Calculated properties

* hydroxylated α-cristobalite SiO₂(101) (single silanols, 4.9 OH/nm²), surface O atom (bonded to H and Si, and to Ta of the adsorbate; donating an H bond to O; level with the adsorbate-free surface's top heavy atom) beside intact adsorbed TaF5, coverage 0.61 per nm²: r²SCAN on r²SCAN+rVV10 geometries Bader charge of O (ground state) -1.47 e, Bader charge of O (with the core hole, counting its charge) -0.92 e